formula  symmetry  case  theory  remark  result
Ag adatom on free-standing h-BN monolayer containing a four-atom nanopore (one N and its three nearest neighbours) with one H attached to each of its 6 rim atoms  -  at the relaxed adatom position  r2SCAN+rVV10  -  minimum Ag–H separation 2.64 Å
amorphous InGaZnO4 with 6.9 OH per nm²  -  band of the bend of OH bonded to Ga and In (one mode per cell) at the reacting site before the step O-H* + TiCl4 → O-TiCl3* + HCl, 1.2 nm² cell  rev-vdW-DF2  not checked against measurements; one small patch, and a learned potential made the glass  infrared intensity I⊥ (per cell, field perpendicular to the surface plane) 6.6 km/mol
Ni  Fm-3m, No. 225  free-standing 1.1 nm thick (110) film, 9-layer slab  RPBE on rescaled PBEsol geometries  -  g(EF), electronic density of states per atom at the Fermi level 1.93 states/(eV atom)
adsorbed AlH(CH₃)₂ on Al-terminated RuAl(100) carrying 5.6 pre-adsorbed Cl per nm²  -  1.07 nm² surface supercell  rev-vdW-DF2  the search may have missed a lower arrangement of the layer  shortest bond from adsorbate Al to surface Al 2.61 Å; d_min(Al–Ru), adsorbate Al to surface Ru 2.72 Å; d_min(C–Al), adsorbate C to surface Al 2.23 Å; d_min(H–Al), adsorbate H to surface Al 1.70 Å; d_max(Al-C) within the adsorbate 2.11 Å; internal Al-H bond length of the adsorbate 1.76 Å
(-111)-oriented monoclinic ZrO₂ after surface hydroxylation (4.5 × 10¹⁴ OH/cm² in bridging sites)  -  C atom (bonded to 3 H and C) of intact adsorbed BuNH2, surface coverage 0.75 nm⁻²  PBEsol ΔSCF on r2SCAN+rVV10 geometries  not checked against measurements; a bond of the surface opens  core-level C 1s binding-energy shift (relative to C bonded to 3 H and C in gaseous BuNH2) -1.14 eV
SiH₂CH₃ on the Si-terminated (112) surface of tetragonal WSi₂ bearing 4.8 CH₃ species per nm²  -  1.24 nm² surface supercell  r2SCAN+rVV10//rev-vdW-DF2  the same calculation in rev-vdW-DF2 missed its lab check on clean surfaces; the surface itself rearranges  formation energy taking CH₄(g), SiH₄(g) and H₂(g) as reference states 0.01 eV
polar Pca2₁ ZrO₂ containing Ca on 6.25% of cation sites together with compensating O-site vacancies on 3.12% of O sites  -  (001) film, 0% epitaxial strain, one Zr₃₀Ca₂O₆₂ SQS supercell  r2SCAN+rVV10  not checked against measurements; the polar phase is strongly distorted  unit-cell parameter a 5.221 Å; unit-cell parameter b 5.091 Å; lattice constant c 5.136 Å
reaction H2O2* → 2 OH* on Rh(111) precovered with 1.3 hfac per nm²  -  1.57 nm² cell, hfac: hexafluoroacetylacetonate  rev-vdW-DF2  this method missed its lab check on clean surfaces' barriers; any barrier to entering the layer is left out; the saddle is mainly another motion than the bond's breaking  transition-state level on the energy profile, with the gas-phase reactant as zero -1.01 eV
one more NH adsorbate on a Mo(321) slab preloaded with 14.4 NH per nm²  -  1.11 nm² surface supercell  rev-vdW-DF2  the search may have missed a lower arrangement of the layer  d_min(N–Mo), adsorbate N to surface Mo 1.97 Å; internal N-H bond length of the adsorbate 1.03 Å
the gas-phase dissociation Co(CO)2(NO)(PMe3)⁺ → Co(CO)2(NO) + PMe3⁺  -  -  ωB97M-V//ωB97X-D3(BJ)  not checked against measurements; spin-contaminated  dissociation energy D_0 2.65 eV
H⁺ release from [CeCl₂(H₂O)₆]²⁺ yielding [CeCl₂(OH)(H₂O)₄]⁺ + H₂O in water  -  -  r2SCAN-D4/SMD//B3LYP-D4 with no outer waters and a literature proton hydration energy  the same calculation in ωB97M-V/SMD missed its lab check; the method's mean absolute error on like measurements is 4.0 log units  ionisation constant pKa at 25 °C -4.8
the aqueous cleavage of the Si-Si bond of SiH2(OH)-SiH3 (a cluster model of silicon) by water (helped by NH3)  -  3 further explicit waters, etchant at 1 mol/L, associative path  LC-ωPBE-D3(BJ)/SMD//B3LYP-D4  this method missed its lab check  relative Gibbs energy of the post-reaction complex (25 °C, separated reactants as zero) -79.0 kJ/mol
HfSiO₄  I4₁/amd, No. 141  silicon on the hafnium site next to a substitutional lanthanum impurity at the hafnium site, global-minimum configuration found for each charge state  HSE06 hybrid DFT  not checked against measurements  relaxation volume at charge -1, Fermi level at the top of the valence band 9.0 Å³; charge-state -1 relaxation volume, Fermi level pinned to the conduction band edge 5.0 Å³; sensitivity of the defect formation energy to biaxial tensile strain in the (001) plane, charge state -1, electron chemical potential at the VBM -185 meV/%; lowest slope of formation energy vs. tensile strain among defect orientations, uniaxial stress along [100], charge -1, Fermi level at the valence band maximum -203 meV/%; max ∂E_form/∂ε for [100] uniaxial stress, tension positive, maximum taken over orientations, charge state q = -1, εF = VBM 27 meV/%
amorphous In-Ga-Zn-O (In:Ga:Zn = 10:1:1)  -  O atom (bonded to 2 In and 1 Ga; 2.86 Å from the defect) at an O vacancy (charge +2; the missing O was bonded to 3 In and 1 Ga; nearest metals Ga at 2.2 Å, In at 2.3 Å, In at 2.8 Å and Ga at 3.9 Å)  HSE06 on r2SCAN geometries  such values missed their lab check; a learned potential made the glass; includes a lasting rearrangement of the glass  C_Q (e²qQ/h) of ¹⁷O 3.23 MHz
monoclinic HfO₂  -  substitutional zirconium impurity at the hafnium site next to a substitutional tantalum impurity at the hafnium site, charge -1, spin 1, about C1 symmetry, nucleus: Ta with 7 O at 2.10 to 2.26 Å, part of the defect and with the most spin  HSE06 hybrid DFT  transition-metal guests' couplings missed their lab check; much of the isotropic part may be the PAW potential's error; the PAW potential made test molecules' isotropic parts too large; the orbital term is left out, and may be large; the isotropic part lacks core polarization; in a test radical the isotropic part was over 25% off the all-electron value  A(¹⁸¹Ta) principal component (smallest in magnitude) -384 MHz; tantalum-181 hyperfine A-tensor principal value of intermediate magnitude -419 MHz; ¹⁸¹Ta hyperfine tensor principal value of largest magnitude -459 MHz
hexagonal GeO₂  -  oxygen–germanium divacancy, charge state -2  r2SCAN meta-GGA  -  net atomic charge from Bader analysis for one O atom 0.7 Å from the center of the defect -1.29 e; net atomic charge from Bader analysis for one Ge atom 1.2 Å from the center of the defect 2.55 e; net atomic charge from Bader analysis for one Ge atom 2.2 Å from the center of the defect 2.52 e; average Bader charge of 2 O atoms 2.4 Å from the defect center -1.29 e; net atomic charge from Bader analysis for one O atom 2.5 Å from the center of the defect -1.28 e; net atomic charge from Bader analysis for one O atom 3.0 Å from the center of the defect -1.28 e
amorphous Ga-Zn oxide (Ga:Zn = 1:1)  -  Ga atom (neighbours O at 1.85, 1.92 and 1.96 Å; H at 1.54 Å; nearest metal Ga at 2.91 Å; 1.54 Å from the defect) at interstitial H (charge -1; as H on metal; nearest metals Ga at 1.5 Å, Zn at 2.8 Å, Zn at 2.9 Å, Ga at 3.1 Å and Ga at 3.2 Å)  r2SCAN meta-GGA  not checked against measurements; a learned potential made the glass; usually not the lowest form at this charge; without the cell's charged background, about 0.2 eV higher per unit of positive charge; with the core hole its sign may differ  ΔEB(Ga 1s, initial state) with respect to the pristine-film Ga average -0.33 eV; initial-state gallium 1s core-electron binding energy minus that of the same atom without the defect -0.56 eV
ZrSi₂  Cmcm, No. 63  substitutional tungsten impurity at the silicon site, most stable of the symmetry-inequivalent sites  r2SCAN meta-GGA  not checked against measurements  solution energy of W relative to bulk W and bulk Si 2.36 eV
Zn₂SnO₄ (P₄₁₂₂) with F at 3.1×10²¹ cm⁻³ on 6.25% of O sites  -  neutral periodic dopants (3 Zn, 1 Sn neighbours), undoped r2SCAN lattice, 1 site symmetry, no spin-orbit  r2SCAN meta-GGA  not checked against measurements; another form is close in energy, and other methods may prefer it  penetration of the Fermi level into the rigid conduction band of the undoped host filled with as many electrons 1.912 eV; Fermi-level DOS of the undoped crystal in the rigid-band approximation (RBA) at the same electron density n 3.6e+21 per eV per cm³
reactant-side complex (gas-phase ligand exchange, InH₂F + BH₃ → InH₃ + BH₂F)  -  spin singlet  PW6B95-D3(BJ)//ωB97X-D3(BJ)  not checked against measurements  relative enthalpy at 298 K (vs. separated reactants) -118.6 kJ/mol
CH₃CHNCH₃* → CH₃CNCH₃* + H* on the Al-terminated Ni₂Al₃(10-11) surface  -  -  harmonic transition-state theory on rev-vdW-DF2  this method missed its lab check on barriers  log10 of the forward rate constant in s⁻¹ at 200 °C 8.6; log10 of the forward rate constant in s⁻¹ at 300 °C 9.5; log10 of the forward rate constant in s⁻¹ at 400 °C 10.1; log10(k_rev/s⁻¹) at 300 °C, per site at unit coverages 8.7; log10 γ at 300 °C, γ = reaction probability per gas-surface collision 0.0
α-AlF₃(01-12) at its sixfold-coordinated site  -  reaction AlH2* + F* → Al vacancy + AlH2F(g) at a top Al atom (originally bonded to 6 F), surface unit cell of 1.92 nm²  rev-vdW-DF2//r2SCAN+rVV10  not checked against measurements  desorption energy of the etching product 4.15 eV
bare Pd(111)  -  N atom (in C6H18N3Si; bonded to 2 C and Si) of reacted SiH(NMe2)3 (split into C6H18N3Si (on Pd) and H (on Pd)), coverage 0.95 per nm²  r2SCAN on r2SCAN+rVV10 geometries  other products may be lower  N Bader charge (ground state) -1.54 e; Bader charge on core-ionised N, counting the hole's positive charge -1.32 e; core-hole-induced increase in the adsorbate's Bader electron count (overestimates CT) 0.68
reaction Hf(CH3O)(MeCp)(CH3)* → Hf(CH3O)(MeCp)* + CH3* on Hf/N-terminated HfN(100)  -  -  rev-vdW-DF2  this method puts whole depositions too far uphill  ΔE of reaction with adsorbates at infinite separation 0.23 eV